DFT (r2SCAN) predicts that monoclinic KGaSe2 [C2/c] has a shortest center-to-vertex distance in the K coordination polyhedron of 3.328 Å and a maximum distance from K to its first-shell neighbors of 3.521 Å.